Simulation summary

## gas-phase reaction between NbCl₅ and SiF₂ yielding the insertion product Nb(SiClF₂)Cl₄
ωB97X-D3(BJ) results
Hirshfeld charge on Nb in the product: 0.63 e
Hirshfeld charge on Si in the product: 0.32 e

## gas-phase oxidative addition NbCp(CO)3 + NH3 → NbH(NH2)Cp(CO)3
ωB97X-D3(BJ) results
Hirshfeld charge on Nb in the product: 0.42 e

## gas-phase addition Nb((CH3)3CN)(N(CH3)2)3 + HCl → Nb((CH3)3CNH)(N(CH3)2)3Cl
ωB97X-D3(BJ) results
Hirshfeld charge on Nb in the product: 0.82 e

## Nb((CH₃)₃CN)(N(CH₃)₂)3 + H₂O → Nb((CH₃)₃CNH)(N(CH₃)₂)3(OH) addition channel in the gas phase
ωB97X-D3(BJ) results
Hirshfeld charge on Nb in the product: 0.87 e